crystal	space group	case	method	ρ_0λ within the basal plane [10⁻¹⁶ Ω m²]	out-of-plane (c-axis) ρλ product [10⁻¹⁶ Ω m²]
AuAl	P63/mmc	on the lattice of AuSn	r2SCAN	9.868	9.364
AuCu	R-3m	-	PBEsol	7.580	8.200